Simulation summary

Formula	Symmetry	Method	Elastic constant C44 [GPa]	Poisson's ratio (Hill average)	Longitudinal speed of sound in a polycrystal [km/s]	Transverse speed of sound in a polycrystal [km/s]	Elastic Debye temperature [K]
AlGa$_2$O$_6$Sc	R3	MACE-MPA-0 (machine-learned potential)	75.03	0.301	7.683	4.096	629.9